First-principles data

Compound; System; Method; Remark; Result
2D GeS (monolayer, SnS prototype); at +4% biaxial strain, in a form with the cell's two metals shifted opposite ways, on the polar form's lattice; DFT-r2SCAN; not checked against measurements; relative energy (polar phase set to zero) 216.98 meV per 4-atom cell
low-density a-InGaZnO₄ (ρ = 4.75 g/cm³); "O atom (neighbours Ga at 1.82 Å (which has 3 O), Zn at 1.96 Å (4 O), In at 2.06 Å (4 O); 2.75 Å from the defect) at an O vacancy holding one H (charge 0; as H on metal; the missing O was bonded to 2 In and 1 Ga; nearest metals Ga at 1.8 Å, In at 2.2 Å, In at 2.4 Å, Ga at 3.3 Å and Zn at 3.3 Å)"; HSE06 on r2SCAN geometries; "a learned potential made the glass; it may ionize in a larger cell; this form is never the stable one in HSE06"; "l = 0 component of the spin population in the atom's PAW augmentation sphere 0.008 electrons; atomic p spin population (PAW sphere) 0.026 electrons"